Hf$_3$ZrTi$_2$Ni$_2$ in I4mm; optB88-vdW (remark: doubtful: it includes the strain energy of another functional's geometry); formation energy referenced to the P4/mmm phases of Hf$_2$TiNi and Zr$_2$TiNi: -0.525 meV per atom